HfCl4 adsorbed on (101)-oriented α-cristobalite SiO2 capped with 4.9 Cl atoms per nm² of surface (1.63 nm² cell) was studied in optB88-vdW//r2SCAN+rVV10 (remark: not checked against measurements), where its non-dissociative adsorption energy (negative if bound) equals -0.48 eV.